Simulation summary

Q: What does HISS give for ordered AlP0.8Sb0.2 (I-4)?
A: The hole effective mass mh* harmonically averaged over directions is 0.382 m_e, the GH is 50.26 GPa, the modulus of elasticity (Hill average) is 126.5 GPa, the single-crystal elastic constant C11 is 144.0 GPa, the single-crystal elastic constant C12 is 53.25 GPa and the single-crystal elastic constant C13 is 63.86 GPa.

Task: estimate the r2SCAN meta-GGA result for SnGe3Si2N8 (R-3m).
Answer: hole effective mass mh* harmonically averaged over directions 0.678 m_e

Task: estimate the rVV10 result for RbTaSI4 (C2) (remark: doubtful).
Answer: hole effective mass mh* harmonically averaged over directions 1.120 m_e

Q: What does r2SCAN meta-GGA give for Tl2MnSnSe4 (I-42m)?
A: The hole effective mass mh* harmonically averaged over directions is 0.690 m_e and the largest normal-mode wavenumber at the simulation cell's Brillouin-zone center is 248.9 cm⁻¹.

Task: estimate the r2SCAN meta-GGA result for Gd5ScTeO12 (P1) (remark: doubtful).
Answer: hole effective mass mh* harmonically averaged over directions 2.256 m_e

Task: estimate the r2SCAN meta-GGA result for BaSrLa4Ca2O10 (I422).
Answer: hole effective mass mh* harmonically averaged over directions 3.399 m_e

Task: estimate the r2SCAN+D4 result for BaCdOSe (P6_3mc).
Answer: hole effective mass mh* harmonically averaged over directions 0.478 m_e

Q: What does TASK give for ordered Ba0.5Sr0.5Cl2 (P4/mmm) (1/1 SL) (remark: doubtful)?
A: The hole effective mass mh* harmonically averaged over directions is 1.282 m_e.

Task: estimate the mBJ result for Al2SSe2 (Imm2).
Answer: hole effective mass mh* harmonically averaged over directions 1.496 m_e

Q: What does DFT (PBEsol) give for Fr2KTl3Cl6 (Amm2)?
A: The hole effective mass mh* harmonically averaged over directions is 0.729 m_e.

Q: What does AK13 give for Sn3SSe5 (R3)?
A: The hole effective mass mh* harmonically averaged over directions is 1.164 m_e.

Q: What does r2SCAN meta-GGA give for Li6S2Se (I4/mmm)?
A: The hole effective mass mh* harmonically averaged over directions is 0.749 m_e.